[r²SCAN+rVV10] triclinic Rb₂TiSe₃ (P-1): per-atom electron population of the occupied Rb(4p) states = 6.0, centre of gravity of the occupied Rb 4p states with respect to the top of the valence band = -10.15 eV, per-atom electron population of the occupied Ti(3d) states = 2.7, centre of gravity of the occupied Ti 3d states with respect to the top of the valence band = -1.63 eV, per-atom electron population of the occupied Se(4p) states = 4.9, centre of gravity of the occupied Se 4p states with respect to the top of the valence band = -1.35 eV
[r²SCAN] Mg4Cu (I4/m): per-atom electron population of the occupied Cu(3d) states = 9.9, Cu 3d-band center vs. E_F (occupied states) = -3.37 eV
[r²SCAN+rVV10] orthorhombic AgGa₄Te₇ (Pmn2₁): per-atom electron population of the occupied Ag(4d) states = 9.9, centre of gravity of the occupied Ag 4d states with respect to the top of the valence band = -3.77 eV, per-atom electron population of the occupied Ga(4s) states = 1.2, centre of gravity of the occupied Ga 4s states with respect to the top of the valence band = -7.00 eV, per-atom electron population of the occupied Ga(4p) states = 1.9, per-atom electron population of the occupied Te(5s) states = 1.7
[r²SCAN] rhombohedral YSc₂MgAu₄ (R-3m): per-atom electron population of the occupied Y(4d) states = 2.2, Y 4d-band center vs. E_F (occupied states) = -2.66 eV, per-atom electron population of the occupied Sc(3d) states = 1.9, Sc 3d-band center vs. E_F (occupied states) = -2.38 eV, per-atom electron population of the occupied Au(5d) states = 9.6, Au 5d-band center vs. E_F (occupied states) = -5.17 eV